Calculated properties

Q: What does r2SCAN meta-GGA give for Tb2Co3Si5 in Ibam, #72?
A: The mean Bader charge (Tb) is 1.56 e, the mean Bader charge (Co) is -0.76 e and the mean Bader charge (Si) is -0.17 e.

Task: estimate the r2SCAN+rVV10 result for Ba6PN2I3 in C2/m, #12.
Answer: mean Bader charge (Ba) 1.33 e, mean Bader charge (P) -1.84 e, mean Bader charge (N) -1.87 e and mean Bader charge (I) -0.80 e

Task: estimate the r2SCAN meta-GGA result for Ca4O(PO4)2 in P21.
Answer: mean Bader charge (Ca) 1.62 e, mean Bader charge (P) 3.86 e and mean Bader charge (O) -1.58 e

Q: What does r2SCAN+rVV10 give for KAgSeCl6 in P312, #149?
A: The mean Bader charge (K) is 0.87 e, the mean Bader charge (Ag) is 0.65 e, the mean Bader charge (Se) is 1.30 e and the mean Bader charge (Cl) is -0.47 e.

Q: What does r2SCAN meta-GGA give for Ti2V3Cr in R-3m?
A: The mean Bader charge (Ti) is 1.11 e, the mean Bader charge (V) is -0.35 e and the mean Bader charge (Cr) is -1.16 e.

Q: What does r2SCAN+rVV10 give for FrLi3Po2 in C2/m, #12?
A: The mean Bader charge (Fr) is 0.75 e, the mean Bader charge (Li) is 0.87 e and the mean Bader charge (Po) is -1.68 e.

Q: What does r2SCAN+rVV10 give for Hg2Tl6Se2S in C2/m?
A: The mean Bader charge (Hg) is -0.07 e, the mean Bader charge (Tl) is 0.47 e, the mean Bader charge (Se) is -0.85 e and the mean Bader charge (S) is -0.95 e.

Q: What does r2SCAN+U+rVV10 give for CsCu2MoBr8 in C2/m, #12?
A: The mean Bader charge (Cs) is 0.87 e, the mean Bader charge (Cu) is 0.79 e, the mean Bader charge (Mo) is 1.56 e and the mean Bader charge (Br) is -0.50 e.

Q: What does r2SCAN+rVV10 give for BaCaHgP2 in Cmc21, #36?
A: The mean Bader charge (Ba) is 1.34 e, the mean Bader charge (Ca) is 1.42 e, the mean Bader charge (Hg) is -0.13 e and the mean Bader charge (P) is -1.32 e.

Q: What does r2SCAN meta-GGA give for SrPd5Sn2 in Immm, #71?
A: The mean Bader charge (Sr) is 1.42 e, the mean Bader charge (Pd) is -0.48 e and the mean Bader charge (Sn) is 0.50 e.

Task: estimate the r2SCAN meta-GGA result for FeCoSb4 in P2/m, #10.
Answer: mean Bader charge (Fe) 0.02 e, mean Bader charge (Co) -0.11 e and mean Bader charge (Sb) 0.02 e

Task: estimate the r2SCAN meta-GGA result for CdCr2SeS3 in Imm2.
Answer: mean Bader charge (Cd) 0.91 e, mean Bader charge (Cr) 1.39 e, mean Bader charge (Se) -0.82 e and mean Bader charge (S) -0.96 e

Task: estimate the r2SCAN meta-GGA result for Hf2ZnP in P21/m, #11.
Answer: mean Bader charge (Hf) 1.39 e, mean Bader charge (Zn) -1.00 e and mean Bader charge (P) -1.78 e

Task: estimate the r2SCAN+U result for CaMnRuO6 in P312.
Answer: mean Bader charge (Ca) 1.67 e, mean Bader charge (Mn) 2.02 e, mean Bader charge (Ru) 2.25 e and mean Bader charge (O) -0.99 e

Task: estimate the r2SCAN+rVV10 result for Ba5P4 in Pnma.
Answer: mean Bader charge (Ba) 1.27 e and mean Bader charge (P) -1.59 e

Q: What does r2SCAN meta-GGA give for Hf3Au2Al4 in C2/m, #12?
A: The mean Bader charge (Hf) is 1.28 e, the mean Bader charge (Au) is -2.71 e and the mean Bader charge (Al) is 0.39 e.